DFT results

initially bare TiN(100), with N replaced by O at 2.8 per nm², recoil ejection of TiO from the surface, E_kick = 11.07 eV away from the surface along its normal, on TiO as a whole incl. bridging ligands, single run, 3 Ti-N, 1 Ti-O and 4 O-Ti anchoring bonds, Ti 0.22 Å below the topmost atom, 0.71 nm² cell, 0 K; r2SCAN molecular dynamics; ΔE_pot at 103.59 fs: 8.25 eV; ΔE_pot at 128.36 fs: 8.64 eV
Si(111), with one OH on each top Si atom, recoil ejection of Si from the surface, kick along the outward normal to the Si atom, which has 4 Si-Si bonds to the surface and lies 2.92 Å below the highest atom, 1.15 nm² cell at 0 K, one trajectory after a recoil of 13.62 eV; r2SCAN molecular dynamics; ΔE_pot at 5.67 fs: 1.32 eV; ΔE_pot at 11.76 fs: 3.28 eV; ΔE_pot at 17.34 fs: 4.91 eV; ΔE_pot at 25 fs: 6.51 eV; ΔE_pot at 33.74 fs: 7.21 eV; ΔE_pot at 42.36 fs: 7.84 eV
fluorinated α-Al2O3(0001), with 15.3 bridging F per nm², then modified (O replaced by 2 F: 1.5 per nm²), recoil ejection of AlF2 from the surface, one run with AlF₂ recoiling as a unit at an initial 11.42 eV along the outward normal, bound to the surface by 3 Al–F bonds, its Al starting 1.10 Å below the uppermost atom, 1.37 nm² supercell at 0 K; r2SCAN molecular dynamics; ΔE_pot at 9.11 fs: 1.35 eV; ΔE_pot at 19.09 fs: 3.27 eV; ΔE_pot at 30.23 fs: 4.79 eV; ΔE_pot at 43.05 fs: 5.96 eV; ΔE_pot at 57.64 fs: 6.96 eV; ΔE_pot at 76.83 fs: 7.99 eV
2×1 reconstructed Si₀.₅Ge₀.₅(100) surface, each dimer atom bearing one H, with O added at a density of 6.5 per square nanometre, recoil ejection of O from the surface, O given 11.4 eV along the outward surface normal, 1 O-Ge and 1 O-Si bonds to the rest of the surface, Δz = 1.23 Å below the highest atom, 1.22 nm² cell, 0 K, single run; r2SCAN molecular dynamics; ΔE_pot at 66.72 fs: 9.43 eV; ΔE_pot at 98.32 fs: 8.75 eV
initially bare monoclinic HfO2(-111), after adding 10.7 HF per nm², one impact of a neutral 25 eV Ar atom, normal impact, in-plane distance from the aim point 1.26 Å for H (depth 0.3 Å) and 1.79 Å for F (depth 0.2 Å), sample at 0 K, depths referenced to the topmost host atom, negative outward; r2SCAN molecular dynamics (remark: the total energy wasn't well conserved; one trajectory, not a mean); ΔE_pot at 1.2 fs: -0.02 eV; ΔE_pot at 7.1 fs: 0.07 eV; ΔE_pot at 13 fs: 0.73 eV; ΔE_pot at 19.1 fs: 2.72 eV; ΔE_pot at 25.6 fs: 4.21 eV; ΔE_pot at 32.8 fs: 7.81 eV
Mo(110) + 0.5 ML O (3-fold hollow, 2×1), one impact of a neutral 15 eV Ar atom, perpendicular incidence, impact site 0.1 Å from the centre of the largest hollow among the top atoms, path missing Mo (0.1 Å below the top) by 1.57 Å and Mo (0.1 Å below the top) by 1.60 Å, slab temperature 0 K, depth origin at the host's highest atom, increasing downward; r2SCAN molecular dynamics (remark: one trajectory, not a mean); ΔE_pot at 57.1 fs: 7.53 eV; ΔE_pot at 78.1 fs: 8.06 eV; ΔE_pot at 96.1 fs: 8.07 eV; ΔE_pot at 111.1 fs: 7.97 eV; ΔE_pot at 126.1 fs: 8.51 eV; ΔE_pot at 141.1 fs: 8.22 eV
bare low-quartz SiO₂(0001), reconstructed with surface siloxane bridges, plus 3.5 added HF per nm², recoil ejection of SiF(OH) from the surface, one run with SiF(OH) recoiling as a unit at an initial 19.79 eV along the outward normal, bound to the surface by 2 Si–O bonds, its Si starting 2.08 Å below the uppermost atom, 1.44 nm² supercell at 0 K; r2SCAN molecular dynamics; ΔE_pot at 184.09 fs: 14.26 eV
aluminum (111) (clean starting surface, added hydrogen coverage 7.3 nm⁻²), recoil ejection of AlH from the surface, 3.967 eV recoil along the outward surface normal applied to AlH as a unit, 2 Al-Al and 3 Al-H surface bonds, Al 1.58 Å beneath the topmost atom, 0.83 nm² supercell, T = 0 K, single MD trajectory; r2SCAN molecular dynamics (remark: the fragment may still share charge with the slab where its flight was stopped); ΔE_pot at 10.15 fs: 0.45 eV; ΔE_pot at 21.87 fs: 1.35 eV; ΔE_pot at 37.5 fs: 2.16 eV; ΔE_pot at 55.28 fs: 2.63 eV; ΔE_pot at 72.87 fs: 3.01 eV